First-principles data

## monoclinic ZrO2 (P2_1/c, no. 14), Ru_Zr defect, total magnetic moment 3 μB for q = +1 and 2 μB for q = 0
DD-r²SCAN + one-dimensional multiphonon theory with HSE06 coupling results
remark: the host also self-traps holes; such values missed their lab check badly, and real capture can be far faster
hole trapping cross-section at 300 K, direct multiphonon mechanism, trap charge 0 before capture: 2.6e-21 cm²

## rutile (TiO2), Ag_Ti defect, total magnetic moment 1 μB for q = -2 and 0 μB for q = -3
r²SCAN + one-dimensional multiphonon theory with HSE06 coupling results
remark: depends on the cell's size; the host also self-traps holes; from an extrapolated curve; other routes probably dominate; depends on where the coupling is taken; such values missed their lab check badly, and real capture can be far faster
hole trapping cross-section at 300 K, direct multiphonon mechanism, trap charge -3 before capture: 9.7e-21 cm²

## beta-Ga2O3 (C2/m, no. 12), Vac_O–Vac_O complex, 3-fold Ga-coordinated O site (mean distance 1.91 Å) and 3-fold Ga-coordinated O site (mean distance 1.87 Å), total magnetic moment 0 μB for q = +2 and 1 μB for q = +1
HSE06 + one-dimensional multiphonon theory results
remark: one charge is never the lowest (negative U); from an extrapolated curve; near or past the s-wave limit, so it only shows fast capture; such values missed their lab check badly, and real capture can be far faster
electron-capture cross section of the +2 charge state at 300 K, direct multiphonon process: 1.8e-13 cm²
electron-capture cross section of the +2 charge state at 150 K, direct multiphonon process: 1.8e-13 cm²
electron-capture cross section of the +2 charge state at 450 K, direct multiphonon process: 1.6e-13 cm²
direct multiphonon electron capture coefficient at 300 K for the defect in charge state +2: 4e-06 cm³/s
E_a of the electron capture cross section around 300 K, defect initially in charge state +2: 0.00 eV

## Si2N2O (Cmc21), vacancy of N, net spin 0 μB at charge -1 and 1 μB at charge -2
DD-r²SCAN + one-dimensional multiphonon theory with HSE06 coupling results
remark: such values missed their lab check badly, and real capture can be far faster
electron-capture cross section of the -1 charge state at 300 K, direct multiphonon process: 4e-18 cm²

## 4H-SiC (P63mc), interstitial Ir, net spin 1 μB at charge 0 and 0 μB at charge -1
DD-r²SCAN + one-dimensional multiphonon theory with HSE06 coupling results
remark: from an extrapolated curve; other routes probably dominate; such values missed their lab check badly, and real capture can be far faster
hole trapping cross-section at 300 K, direct multiphonon mechanism, trap charge -1 before capture: 5.7e-24 cm²

## baddeleyite-type HfO2, Cr_Hf defect, total magnetic moment 2 μB for q = +2 and 1 μB for q = +1
DD-r²SCAN + one-dimensional multiphonon theory with HSE06 coupling results
remark: the same atoms are lower as another defect; the host also self-traps holes; from an extrapolated curve; such values missed their lab check badly, and real capture can be far faster
hole trapping cross-section at 300 K, direct multiphonon mechanism, trap charge +1 before capture: 4.6e-18 cm²

## Si, Si_i–Sn_Si complex, total magnetic moment 0 μB for q = +2 and 1 μB for q = +1
r²SCAN + one-dimensional multiphonon theory with HSE06 coupling results
remark: one charge is never the lowest (negative U); from an extrapolated curve; other routes probably dominate; near or past the s-wave limit, so it only shows fast capture; such values missed their lab check badly, and real capture can be far faster
electron-capture cross section of the +2 charge state at 300 K, direct multiphonon process: 7.9e-13 cm²

## corundum (Al2O3), O_i defect, total magnetic moment 2 μB for q = +2 and 1 μB for q = +1
DD-r²SCAN + one-dimensional multiphonon theory with HSE06 coupling results
remark: the same atoms are lower as another defect; the spin is unsure; the carrier changes its orbital on the way; from an extrapolated curve; such values missed their lab check badly, and real capture can be far faster
hole trapping cross-section at 300 K, direct multiphonon mechanism, trap charge +1 before capture: 5.8e-19 cm²

## monoclinic InGaZnO4 (indium gallium zinc oxide) (P2/m, no. 10), Se_O defect, cation-ordered model, O sublattice site surrounded by 1 Ga + 3 In at 2.15 Å on average, spin moment 1 μB at charge +3 and 0 μB at charge +2, higher-energy local minimum at charge +2
DD-r²SCAN + one-dimensional multiphonon theory with HSE06 coupling results
remark: it has rearranged away from the named sites; one charge is never the lowest (negative U); an unsure charge correction; one vibration describes it poorly; the repulsion is overstated; depends on where the coupling is taken; such values missed their lab check badly, and real capture can be far faster
hole trapping cross-section at 300 K, direct multiphonon mechanism, trap charge +2 before capture: 6.8e-23 cm²

## GaP (gallium phosphide), W_Ga defect, total magnetic moment 1 μB for q = 0 and 0 μB for q = -1
HISS + one-dimensional multiphonon theory with HSE06 coupling results
remark: other routes probably dominate; such values missed their lab check badly, and real capture can be far faster
electron-capture cross section of the 0 charge state at 300 K, direct multiphonon process: 3.4e-24 cm²

## Ge, Mn_Ge defect, total magnetic moment 4 μB for q = -1 and 5 μB for q = -2
r²SCAN + one-dimensional multiphonon theory with HSE06 coupling results
remark: the carrier changes its orbital on the way; other routes probably dominate; such values missed their lab check badly, and real capture can be far faster
electron-capture cross section of the -1 charge state at 300 K, direct multiphonon process: 1.2e-18 cm²

## ZnO (zinc oxide), Ag_Zn defect, total magnetic moment 1 μB for q = 0 and 0 μB for q = -1
DD-r²SCAN + one-dimensional multiphonon theory with HSE06 coupling results
remark: from an extrapolated curve; near or past the s-wave limit, so it only shows fast capture; depends on where the coupling is taken; such values missed their lab check badly, and real capture can be far faster
hole trapping cross-section at 300 K, direct multiphonon mechanism, trap charge -1 before capture: 1.9e-15 cm²

## GaN (gallium nitride), Vac_N–Sc_Ga complex, total magnetic moment 1 μB for q = 0 and 2 μB for q = -1
HSE06 + one-dimensional multiphonon theory results
remark: the spin is unsure; such values missed their lab check badly, and real capture can be far faster
electron-capture cross section of the 0 charge state at 300 K, direct multiphonon process: 1.8e-18 cm²
electron-capture cross section of the 0 charge state at 150 K, direct multiphonon process: 3.9e-19 cm²
electron-capture cross section of the 0 charge state at 450 K, direct multiphonon process: 3.6e-18 cm²
direct multiphonon electron capture coefficient at 300 K for the defect in charge state 0: 4.8e-11 cm³/s
E_a of the electron capture cross section around 300 K, defect initially in charge state 0: 0.05 eV

## β-Si3N4 (P63/m), interstitial Au, net spin 1 μB at charge 0 and 0 μB at charge -1
HSE06 + one-dimensional multiphonon theory results
remark: such values missed their lab check badly, and real capture can be far faster
electron-capture cross section of the 0 charge state at 300 K, direct multiphonon process: 1.1e-20 cm²
electron-capture cross section of the 0 charge state at 150 K, direct multiphonon process: 8.2e-21 cm²
electron-capture cross section of the 0 charge state at 450 K, direct multiphonon process: 2.3e-20 cm²
direct multiphonon electron capture coefficient at 300 K for the defect in charge state 0: 1.5e-13 cm³/s
E_a of the electron capture cross section around 300 K, defect initially in charge state 0: 0.03 eV

## InP (indium phosphide), Ga_P defect, total magnetic moment 3 μB for q = +1 and 2 μB for q = 0
HSE06 + one-dimensional multiphonon theory results
remark: the same atoms are lower as another defect; the spin is unsure; from an extrapolated curve; other routes probably dominate; such values missed their lab check badly, and real capture can be far faster
electron-capture cross section of the +1 charge state at 300 K, direct multiphonon process: 8.5e-20 cm²
electron-capture cross section of the +1 charge state at 150 K, direct multiphonon process: 1.3e-21 cm²
electron-capture cross section of the +1 charge state at 450 K, direct multiphonon process: 5.1e-19 cm²
direct multiphonon electron capture coefficient at 300 K for the defect in charge state +1: 3.5e-12 cm³/s
E_a of the electron capture cross section around 300 K, defect initially in charge state +1: 0.13 eV

## zinc-blende SiGe (F-43m), interstitial Mn, an ordered alloy, net spin 5 μB at charge +2 and 4 μB at charge +1
HISS + one-dimensional multiphonon theory with HSE06 coupling results
remark: the carrier changes its orbital on the way; other routes probably dominate; such values missed their lab check badly, and real capture can be far faster
hole trapping cross-section at 300 K, direct multiphonon mechanism, trap charge +1 before capture: 3.7e-20 cm²

## hexagonal La2O3 (P-3m1, no. 164), Zn_La defect, total magnetic moment 0 μB for q = -1 and 1 μB for q = -2
r²SCAN + one-dimensional multiphonon theory with HSE06 coupling results
remark: one charge is never the lowest (negative U); one vibration describes it poorly; from an extrapolated curve; other routes probably dominate; such values missed their lab check badly, and real capture can be far faster
electron-capture cross section of the -1 charge state at 300 K, direct multiphonon process: 1.3e-23 cm²

## GaAs (gallium arsenide), Ti_Ga defect, total magnetic moment 1 μB for q = 0 and 2 μB for q = -1
DD-r²SCAN + one-dimensional multiphonon theory with HSE06 coupling results
remark: such values missed their lab check badly, and real capture can be far faster
electron-capture cross section of the 0 charge state at 300 K, direct multiphonon process: 4e-18 cm²

## α-quartz SiO2 (P3221), interstitial F next to interstitial H, net spin 1 μB at charge -1 and 0 μB at charge -2
HSE06 + one-dimensional multiphonon theory results
remark: one charge is never the lowest (negative U); the pair isn't bound at some charges; the repulsion is overstated; such values missed their lab check badly, and real capture can be far faster
electron-capture cross section of the -1 charge state at 300 K, direct multiphonon process: 4.6e-18 cm²
electron-capture cross section of the -1 charge state at 150 K, direct multiphonon process: 2.2e-19 cm²
electron-capture cross section of the -1 charge state at 450 K, direct multiphonon process: 1.7e-17 cm²
direct multiphonon electron capture coefficient at 300 K for the defect in charge state -1: 7.6e-11 cm³/s
E_a of the electron capture cross section around 300 K, defect initially in charge state -1: 0.09 eV

## MgO (magnesium oxide), P_O defect, total magnetic moment 2 μB for q = +1 and 1 μB for q = 0
HISS + one-dimensional multiphonon theory with HSE06 coupling results
remark: the carrier changes its orbital on the way; from an extrapolated curve; such values missed their lab check badly, and real capture can be far faster
hole trapping cross-section at 300 K, direct multiphonon mechanism, trap charge 0 before capture: 2.1e-20 cm²